AuAg$_{3}$(001) (Pmmn, No. 59) (5.0 Å slab) was studied in PET-OMat-S (machine-learned potential), where its surface energy equals 0.72 J/m².
VWSi$_{4}$(100) (Cmmm, No. 65) (11.2 Å slab) was studied in GGA-PBEsol, where its work function equals 4.24 eV.